Calculated properties

## In2Ge2Ga2TeSe5 (Amm2)
PBEsol results
remark: doubtful: the cell and its end members may not have kept one structure
InGeGaTe3–InGeGaSe3 mixing energy (I4mm endmembers as reference): -3.321 meV atom⁻¹